Task: estimate the r2SCAN+rVV10 result for the etch step (*Si)(*SiH)Si(OH)2 + H2O(g) → (*Si)Si(OH)3 + *SiH2 (H2O breaking the Si-Si chain bond; once the site has reacted with 1 H2O) on H-covered Si(110) with one adatom bound to each topmost Si (simulation box with 1.25 nm² in-plane area) (remark: this method missed its lab check on barriers).
Answer: activation barrier relative to the adsorbed reactants 1.63 eV, ΔE‡ measured from the separated reactants 1.14 eV and reverse activation energy 1.48 eV

Task: estimate the LAK on r2SCAN+rVV10 geometries result for 2H-WSe<sub>2</sub> (P63/mmc) with 6.25% of the Se atoms replaced by Sb (2.0×10²¹ cm⁻³) (layered bulk, periodic dopants (q = 0), undoped r2SCAN+rVV10 cell, w/o SOC) (remark: not checked against measurements).
Answer: shift of the valence band maximum on doping, referenced to the host atomic cores 0.133 eV, band-unfolding weight of the VBM state 95 %, Sb character at the top of the valence band 5.9 %, minority-spin VBM minus majority-spin VBM 0.044 eV, CBM shift upon doping, with host-core alignment 0.033 eV and unfolded weight at the conduction band edge E<sub>c</sub> 96 %

Q: What does r2SCAN ΔSCF on HSE06 geometries give for a Si atom (bonded to 3 Si at 2.37 to 2.38 Å; 0.0 Å from the defect's centre; 1.2 Å into the Si from the interface) at a Si dangling bond (backed by three Si, a centre of the Pb family) (charge -1; 1.2 Å into the Si from the interface) in a stack of SiO<sub>2</sub>/Si(111) stack (structure 2) (remark: atoms' shifts narrowly missed their lab check; one small model of the interface; the frozen core made Si's shifts 12% too large in test molecules)?
A: The Si 2p CLS vs. the average BE inside defect-free Si is -1.38 eV.

Q: What does r2SCAN molecular dynamics give for the recoil ejection of HfCl from the surface of rearranged form of bare monoclinic HfO2(001), then modified (added HCl: 5.7 per nm²) (collective outward-normal kick to HfCl, 5 Hf-O and 1 Hf-Cl surface bonds, Hf 2.21 Å below the highest atom, 1.06 nm² cell, 0 K) (remark: not checked against measurements; may be off, as the trajectory didn't conserve energy well; it passes close to another atom; the threshold for a recoil of one of its atoms alone could be quite different)?
A: The critical recoil energy for the Hf to be ejected as HfCl<sub>2</sub>(OH)<sub>2</sub> is 15.0 eV.

Q: What does hybrid DFT (HSE06) give for the point defect Re<sub>Al</sub> in α-Al<sub>2</sub>O<sub>3</sub> (R-3c) (M<sub>tot</sub> = 0 μ_B at q = +4, M<sub>tot</sub> = 1 μ_B at q = +3) (remark: an unsure charge correction; such barriers missed their lab check, and real ones can be far lower)?
A: The hole capture barrier E<sub>b</sub> (classical, CCD, initial charge state q = +3) is 0.07 eV and the E<sub>b</sub> (Marcus), hole capture, q = +3 is 0.07 eV.

Q: What does optB86b-vdW give for a bilayer of SnSSe (S-Sn-Se from the bottom) on SnSSe (Se-Sn-S from the bottom) in AcB AcB stacking (stacking listed bottom to top, anions in uppercase) (remark: not checked against measurements)?
A: The VB edge position relative to E<sub>vac</sub> on the upper side is -6.123 eV and the CBM energy referenced to the top-surface vacuum level is -5.322 eV.

Task: estimate the HSE06 on r2SCAN geometries result for an H atom (neighbours In at 1.80 Å (which has 5 O), In at 1.93 Å (6 O); nearest O at 2.34 and 2.44 Å) at interstitial H (charge -1; as H on metal; nearest metals In at 1.8 Å, In at 1.9 Å, In at 2.9 Å, In at 3.2 Å and In at 3.3 Å) in amorphous InGaO_x (In/Ga = 3/1) (remark: such values missed their lab check, which had only other elements; a learned potential made the glass; usually not the lowest form at this charge).
Answer: ²H C_Q 0.084 MHz and asymmetry parameter of the nuclear quadrupole interaction 0.03

Task: estimate the PBEsol on rescaled r2SCAN geometries result for a suspended 1.07 nm diameter [110]-oriented nanowire of cubic ZrN (Fm-3m) (24 atoms/cell, cell formula Zr<sub>12</sub>N<sub>12</sub>, 300 K, I ∥ wire axis) (remark: not checked against measurements; another spin state competes).
Answer: conductance in the ballistic limit 5.91 G₀, G<sub>ballistic</sub>/A 0.521 ×10¹⁵ S/m², specific ballistic conductance (G/A) divided by its bulk value 0.455, σ/σ<sub>bulk</sub> (same constant τ) 0.181 and max(G<sub>up</sub>, G<sub>down</sub>)/G<sub>total</sub> in the ballistic limit 50 %